Computed values

## HgCd2Te3 (Cmc21), interstitial H
r2SCAN+rVV10 with HSE06 band edges results
remark: further charges may be stable
(+/−) transition level above the valence band: 0.99 eV
(+/−) transition level below the conduction band: 0.07 eV

## Pb3GeO5 (P21), Al on Ge's site
r2SCAN with HSE06 band edges results
remark: further charges may be stable
acceptor ionization energy (0/−): 0.63 eV
(0/−) acceptor level below the conduction band: 2.67 eV

## NbO(AsO4) (P4/n), Cl on O's site, site 2c at 0.25 0.25 0.73
HSE06 hybrid DFT results
remark: further charges may be stable
(+/0) donor level above the valence band: 3.81 eV
donor ionization energy (+/0): 1.02 eV

## LaInS3 (Pnma), Ho replacing La
HSE06 hybrid DFT results
remark: 4f levels left out
(2+/0) transition level above the valence band: 0.73 eV
(2+/0) transition level below the conduction band: 1.06 eV

## L-antimony(III) oxyfluoride (Pnma), interstitial F
r2SCAN+rVV10 with HSE06 band edges results
remark: further charges may be stable
(+/−) transition level above the valence band: 1.23 eV
(+/−) transition level below the conduction band: 2.95 eV

## alpha-quartz silica, F–H complex (F_O–H_i)
HSE06 hybrid DFT results
(2+/0) transition level above the valence band: 2.97 eV
(2+/0) transition level below the conduction band: 4.81 eV
(0/2−) transition level above the valence band: 7.28 eV
(0/2−) transition level below the conduction band: 0.50 eV

## MgNH (P6/m), Mg vacancy
HSE06 hybrid DFT results
(2+/+) double donor level above the valence band: 1.17 eV
(2+/+) double donor level below the conduction band: 2.34 eV

## smirnite (Bi2O2(TeO3)), interstitial O
HSE06 hybrid DFT results
remark: further charges may be stable
(0/2−) transition level above the valence band: 2.02 eV
(0/2−) transition level below the conduction band: 1.12 eV

## LaCuHf2N4 (Cmcm), Al replacing Hf
HSE06 hybrid DFT results
acceptor ionization energy (0/−): 0.00 eV
(0/−) acceptor level below the conduction band: 1.01 eV

## Cu2O3 (Fdd2), Cl on O's site, site 8a at 0 0 0.08
HSE06 hybrid DFT results
remark: further charges may be stable
(+/0) donor level above the valence band: 0.88 eV
donor ionization energy (+/0): 0.67 eV

## NdBi2O4I (P4/mmm), Co replacing Nd
r2SCAN with HSE06 band edges results
remark: further charges may be stable; 4f levels left out
(+/0) donor level above the valence band: 0.53 eV
donor ionization energy (+/0): 1.52 eV
acceptor ionization energy (0/−): 0.78 eV
(0/−) acceptor level below the conduction band: 1.26 eV

## α-alumina (R-3c), F–Hf complex (F_O–Hf_Al)
PBE0 results
remark: some electrons of F_O–Hf_Al(-3) may be the host's own; some electrons of F_O–Hf_Al(-4) may be the host's own
(3−/4−) transition level above the valence band: 8.32 eV